Calculated properties

formula	case	theory	remark	Franck–Condon level for 0 → -1 above the valence band top of 4H-SiC [eV]	lattice relaxation energy following the vertical 0 → -1 transition [eV]	Franck–Condon level for -1 → 0 above the valence band top of 4H-SiC [eV]	lattice relaxation energy following the vertical -1 → 0 transition [eV]	configuration coordinate displacement ΔQ for the 0/-1 transition [amu^½ Å]
a C vacancy near the interface of SiO2 on 4H-SiC(11-20)	3.8 Å into the 4H-SiC from interface 1, at a site bonded to 4 Si	hybrid DFT (HSE06)	one site in one model; a metastable level; this method missed its lab check	3.35	0.52	2.15	0.68	2.4